Within r2SCAN+rVV10, Mn7Sb2S10 in C2/m, #12 is found to have a D_calc of 4.28 g/cc, an energy above the lowest-energy combination of other phases of 43 meV per atom and an E_coh per atom of 4.04 eV/atom.